Formula & System & Theory & Nearest-neighbor Cr-Te distance (charge state +2) [Å] & Nearest-neighbor Cr-Te distance (charge state +1) [Å] \\
\hline
α-germanium monotelluride & interstitial Cr & DD-RSH-CAM & 2.76 & 2.75 \\